With r²SCAN+rVV10, we obtain for a neutral Sb atom on Si's site in hydrogen-terminated Si(110) surface (1.25 nm² cell) a mean length of the Sb atom's bonds to the host (in the top atomic layer) of 2.58 Å, a mean length of the Sb atom's bonds to the host (in the second atomic layer) of 2.58 Å, a mean length of the Sb atom's bonds to the host (in the third atomic layer) of 2.57 Å, a mean length of the Sb atom's bonds to the host (in the fourth atomic layer) of 2.57 Å, a mean length of the Sb atom's bonds to the host (in the sixth atomic layer) of 2.57 Å and a mean length of the Sb atom's bonds to the host (in the top atomic layer, without that site's H) of 2.59 Å.